DFT results

La₂CuZnN (P4/mmm, No. 123); PBEsol; E_form: -0.53 eV atom⁻¹